1. Ca2Sb2Te5 [P-3m1]: r2SCAN+rVV10 formation energy per atom -0.89 eV atom⁻¹